Calculated properties

When Sc₂RhPd (space group P4/mmm) is calculated with DFT-PBEsol, the density of states N(E) averaged over approximately E_F ± 0.2 eV is 0.558 states/eV per atom, the average Fermi velocity is 5.284 10⁵ m/s, the Voigt–Reuss–Hill shear modulus is 44.89 GPa, the VRH Young's modulus is 121.3 GPa, the elastic modulus C11 is 187.9 GPa and the elastic modulus C12 is 104.3 GPa. When MoPt₃ (space group Pmmm) is calculated with optB86b-vdW, the density of states N(E) averaged over approximately E_F ± 0.4 eV is 0.807 states/eV per atom. We ran rVV10 on Sr₂NiCuAs₂ (space group P6̄m2) (remark: doubtful) and found that its density of states N(E) averaged over approximately E_F ± 0.4 eV is 0.398 states/eV per atom. When LaYPS (space group R3m) is calculated with DFT-PBEsol, the ΔH_f is -1.97 eV/atom.